First-principles data

Calculations on GeSbSe3 (R-3) with rVV10 yield a Hill shear modulus of 15.72 GPa, a VRH-averaged elastic modulus E of 40.46 GPa, a c11 of 73.26 GPa, a c12 of 26.29 GPa, a c13 of 17.69 GPa and a c33 of 36.04 GPa. With PET-OMAD-S (machine-learned potential), we obtain for B2PAs (I-42d, no. 122) a Hill shear modulus of 118.0 GPa, a VRH-averaged elastic modulus E of 278.4 GPa, a c11 of 267.7 GPa, a c12 of 81.82 GPa, a c13 of 84.42 GPa and a c33 of 266.4 GPa. Calculations on BaSnHgO2Cl2 (Cm) with r²SCAN yield a Hill shear modulus of 15.11 GPa, a VRH-averaged elastic modulus E of 39.37 GPa, an isotropic Poisson ratio (VRH) of 0.303, a longitudinal acoustic velocity (polycrystalline average) of 3.053 km/s and an isotropic aggregate V_S of 1.624 km/s. Calculations on ScCuOTe (P4/nmm, no. 129) with PET-OMAD-S (machine-learned potential) yield a Hill shear modulus of 18.92 GPa, a VRH-averaged elastic modulus E of 52.95 GPa, a c11 of 143.8 GPa, a c12 of 69.21 GPa, a c13 of 60.47 GPa and a c33 of 122.9 GPa. With PBEsol, we obtain for AlIn2BNP3 (Cm) a Hill shear modulus of 43.82 GPa, a VRH-averaged elastic modulus E of 113.0 GPa, a Γ-point frequency of the computational cell's topmost phonon branch of 850.0 cm-1, an excess enthalpy over a mechanical mixture of Cm Al3BNP3 and Cm In3BNP3 of -44.25 meV per atom, an isotropic Poisson ratio (VRH) of 0.290 and a longitudinal acoustic velocity (polycrystalline average) of 5.802 km/s. With PBEsol, we obtain for CsLiSO4 (F-43m) a Hill shear modulus of 19.37 GPa, a VRH-averaged elastic modulus E of 50.12 GPa, a c11 of 58.70 GPa, a c12 of 31.34 GPa and a c44 of 24.46 GPa. With MACE-MPA-0 (machine-learned potential), we obtain for LaIr2Al2 (I4/mmm, no. 139) a Hill shear modulus of 46.72 GPa, a VRH-averaged elastic modulus E of 121.7 GPa, a c11 of 176.2 GPa, a c12 of 78.64 GPa, a c13 of 69.88 GPa and a c33 of 140.6 GPa. With MACE-MPA-0 (machine-learned potential), we obtain for ZrInGa2 (I-4m2, no. 119) a Hill shear modulus of 55.75 GPa, a VRH-averaged elastic modulus E of 139.2 GPa, a c11 of 160.0 GPa, a c12 of 101.2 GPa, a c13 of 41.20 GPa and a c33 of 154.7 GPa. Calculations on WPd4 (I4/mmm, no. 139) with MACE-MPA-0 (machine-learned potential) yield a Hill shear modulus of 78.70 GPa, a VRH-averaged elastic modulus E of 208.0 GPa, a c11 of 332.3 GPa, a c12 of 111.2 GPa, a c13 of 151.3 GPa and a c33 of 258.0 GPa. With PET-OMat-S (machine-learned potential), we obtain for Cr2GaC (C2/m, no. 12) a Hill shear modulus of 57.75 GPa, a VRH-averaged elastic modulus E of 154.2 GPa, an isotropic Poisson ratio (VRH) of 0.336, a longitudinal acoustic velocity (polycrystalline average) of 5.855 km/s, an isotropic aggregate V_S of 2.913 km/s and a θ_D from elastic constants of 433.3 K. Calculations on Ir6Cu3MgZn2 (Cmm2, no. 35) with PET-OMAD-S (machine-learned potential) yield a Hill shear modulus of 110.1 GPa, a VRH-averaged elastic modulus E of 275.1 GPa, a Γ-point frequency of the computational cell's topmost phonon branch of 314.9 cm-1, an excess enthalpy over a mechanical mixture of P4mm Ir2CuZn and P4mm Ir2CuMg of -8.396 meV per atom, an isotropic Poisson ratio (VRH) of 0.249 and a longitudinal acoustic velocity (polycrystalline average) of 4.648 km/s. Calculations on CsN3 (R-3m, no. 166) with PET-OMAD-S (machine-learned potential) yield a Hill shear modulus of 2.77 GPa, a VRH-averaged elastic modulus E of 7.81 GPa, a c11 of 22.88 GPa, a c12 of 9.11 GPa, a c13 of 10.05 GPa and a c33 of 26.49 GPa. With PBEsol, we obtain for CsCaAs (P4/nmm, no. 129) a Hill shear modulus of 11.47 GPa, a VRH-averaged elastic modulus E of 29.31 GPa, a c11 of 45.54 GPa, a c12 of 7.22 GPa and a c13 of 14.41 GPa. With PET-OMAD-S (machine-learned potential), we obtain for TiCu2Sb (P4/mmm) a Hill shear modulus of 58.59 GPa, a VRH-averaged elastic modulus E of 151.3 GPa, a c11 of 196.4 GPa, a c12 of 102.2 GPa, a c13 of 79.69 GPa and a c33 of 178.0 GPa. Calculations on In5P3As2 (R3m, no. 160) with PBEsol yield a Hill shear modulus of 29.61 GPa, a VRH-averaged elastic modulus E of 76.58 GPa, a c11 of 107.6 GPa, a c12 of 42.29 GPa, a c13 of 35.27 GPa and a c33 of 115.0 GPa. With SevenNet-l3i5 (machine-learned potential), we obtain for Au2CdGeTe4 (I-4, no. 82) a Hill shear modulus of 10.06 GPa, a VRH-averaged elastic modulus E of 28.04 GPa, a c11 of 51.99 GPa, a c12 of 39.65 GPa, a c13 of 40.00 GPa and a c33 of 52.44 GPa.